Computed values

[r²SCAN+rVV10] Ba4 F2 Te3 (space group C2/m): energy of formation = -2.7 eV/atom
[DFT (r2SCAN)] HfV2B4 (space group Immm): colour CIELAB (L*) = 77, colour CIELAB (a*) = 1, colour CIELAB (b*) = 4, colour CIELAB (C*) = 4
[DFT (r2SCAN)] Ba1 Ga2 Zn2 (space group P4/nmm): electrons per atom (filled shells, Ga 4p) = 3.0, band centre from the Fermi level (filled shells, Ga 4p) = -2.19 eV
[hybrid DFT (HSE06)] Br8 Li2 Mo1 Rb1 (space group P-1): theoretical band gap = 0.3 eV